DFT results

At the r2SCAN meta-GGA level, in-plane migration of the substitutional S plus Al-site vacancy pair along the Σ3 (111)[1-10] symmetric tilt boundary of RuAl with the CsCl structure (remark: not checked against measurements; the defect's lowest form includes an antisite, and might come apart; not relaxed in its magnetic state) shows a defect segregation energy with respect to bulk RuAl (negative = bound) of -1.51 eV.